Calculated properties

* β-Si3N4(0001) with 6.0 NH2 and 6.0 NH per nm², band of the Si-N stretch of NH2 bonded to Si (the higher in wavenumber of 2 such; 2 modes per cell) at the reacting site after the step N-H* + Hf(NMe2)4 → N-Hf(NMe2)3* + HNMe2, 1.5 nm² cell: rev-vdW-DF2 (remark: such values missed their lab check in r2SCAN+rVV10; the product may have lower forms) intensity-weighted ⟨ν̃_harm⟩ 838 cm-1
* In-Ga-Zn oxide (amorphous, 1:3:6 metal atomic ratio), O atom (bonded to 2 Ga and 1 Zn; to 1 In, 2 Ga and 1 Zn without the defect; 3.20 Å from the defect) at an O vacancy with one H 2.4 Å away (charge -1; as H on metal; the missing O was bonded to 2 In, 1 Ga and 1 Zn; the metals nearest to the vacant site are In at 1.7 Å, Ga at 1.9 Å, Zn at 2.3 Å, In at 2.6 Å and Zn at 3.4 Å): r²SCAN (remark: not checked against measurements; a learned potential made the glass; it may ionize in a larger cell; metals trap two of the electrons, and in HSE06 such forms are almost never as stable as charge +1; without the cell's charged background, about 0.2 eV higher per unit of positive charge; with the core hole its sign may differ) initial-state oxygen 1s core-electron binding energy minus its mean value in the film without defects -0.54 eV, initial-state chemical shift of the O 1s XPS binding energy from the same atom's defect-free value -0.43 eV
* gas-phase dissociative electron attachment e⁻ + TaCl4(SMe) → TaCl4⁻ + SMe: CCSD(T)//ωB97X-D3(BJ) (remark: not checked against measurements; a ground state's spin is unsure) 0 K thermochemical threshold energy 0.97 eV
* m-zirconium(IV) oxide, chromium incorporated on the zirconium sublattice, charge +1, spin 1/2, about C1 symmetry, nucleus: Cr with 6 O at 1.62 to 2.28 Å, part of the defect and with the most spin: r²SCAN on HSE06 geometries Voronoi spin population of the atom 1.128 electrons